Computed values

- ordered Mg0.4Cd0.6O (space group #139): DFT-r2SCAN ρ 6.492 g/cm3, mean distance to the closest neighbouring atom 2.216 Å, a 3.238 Å, c-axis lattice parameter 22.73 Å, average Cd-site bond length (6 nearest neighbors) 2.304 Å
- Mg2Ge2P3N (space group C2): DFT-r2SCAN ρ 3.318 g/cm3, mean distance to the closest neighbouring atom 2.117 Å, a 11.15 Å, b-axis length 5.542 Å, c-axis lattice parameter 5.466 Å, cell angle beta (conventional cell) 117.0 deg
- ScCuAu3Sn (space group #160): DFT-r2SCAN ρ 12.25 g/cm3, mean distance to the closest neighbouring atom 2.753 Å, a 5.566 Å, c-axis lattice parameter 12.40 Å, average distance between Cu and its 6 nearest neighbours 2.618 Å, average distance between Au and its 6 nearest neighbours 2.728 Å
- ordered Sn0.5Ge0.5As (space group #8): r2SCAN+D3(BJ) ρ 5.543 g/cm3, mean distance to the closest neighbouring atom 2.518 Å, a 16.07 Å, b-axis length 3.923 Å, c-axis lattice parameter 9.883 Å, cell angle beta (conventional cell) 100.3 deg
- CdHg5Te6 (space group #157): DFT-r2SCAN ρ 7.329 g/cm3, mean distance to the closest neighbouring atom 2.844 Å, a 8.035 Å, c-axis lattice parameter 7.621 Å, average distance between Cd and its 4 nearest neighbours 2.842 Å, average distance between Hg and its 4 nearest neighbours 2.848 Å
- WTiSe3Te (space group #156): r2SCAN+D3(BJ) ρ 7.397 g/cm3, mean distance to the closest neighbouring atom 2.595 Å, a 3.412 Å, c-axis lattice parameter 26.55 Å, average Ti-site bond length (6 nearest neighbors) 2.638 Å
- HfZr4Cu (space group #123): DFT-r2SCAN ρ 7.949 g/cm3, mean distance to the closest neighbouring atom 3.012 Å, a 3.199 Å, c-axis lattice parameter 12.39 Å, average Cu-site bond length (12 nearest neighbors) 2.962 Å
- Tl2HfCl2Br4 (space group #12): DFT-r2SCAN ρ 5.745 g/cm3, mean distance to the closest neighbouring atom 2.708 Å, a 12.45 Å, b-axis length 7.483 Å, c-axis lattice parameter 7.619 Å, cell angle beta (conventional cell) 127.2 deg
- VCrSe2 (space group #115): rVV10 ρ 5.503 g/cm3, mean distance to the closest neighbouring atom 2.491 Å, a 3.548 Å, c-axis lattice parameter 6.254 Å, average Cr-site bond length (8 nearest neighbors) 2.500 Å
- Ga2AsP (space group Cm): DFT-r2SCAN ρ 4.747 g/cm3, mean distance to the closest neighbouring atom 2.385 Å, a 14.59 Å, b-axis length 3.917 Å, c-axis lattice parameter 6.784 Å, cell angle beta (conventional cell) 117.7 deg
- FrLaS2 (space group #194): DFT-r2SCAN ρ 5.251 g/cm3, mean distance to the closest neighbouring atom 3.101 Å, a 4.348 Å, c-axis lattice parameter 16.46 Å, average La-site bond length (6 nearest neighbors) 2.930 Å
- RhCu2 (space group #227): DFT-r2SCAN ρ 10.37 g/cm3, mean distance to the closest neighbouring atom 2.488 Å, a 6.654 Å, average Rh-site bond length (16 nearest neighbors) 2.789 Å
- HfPtNiZn (space group #44): DFT-r2SCAN ρ 13.72 g/cm3, mean distance to the closest neighbouring atom 2.691 Å, average distance between Hf and its 8 nearest neighbours 2.694 Å
- Lu2O2S (space group P63/mmc): DFT-r2SCAN ρ 8.859 g/cm3, mean distance to the closest neighbouring atom 2.335 Å, a 3.703 Å, c-axis lattice parameter 13.07 Å, average Lu-site bond length (4 nearest neighbors) 2.224 Å; vs experimental value: Lu2O2S (P-3m1): density = 8.9 g/cm³
- LiInS2 (space group #166): DFT-r2SCAN ρ 4.126 g/cm3, mean distance to the closest neighbouring atom 2.643 Å, a 3.746 Å, c-axis lattice parameter 18.46 Å, average S-site bond length (6 nearest neighbors) 2.655 Å; vs experimental value: LiInS2 (orthorhombic, Pna21): density = 3.54 g/cm³
- Rb2InBiI6 (space group R3), at 2 GPa: DFT-PBEsol ρ 5.189 g/cm3, mean distance to the closest neighbouring atom 3.133 Å, minimum first-shell coordination distance d_min of I 3.014 Å, d_max from I to its first coordination shell 3.157 Å, volume strain εV -13.51 %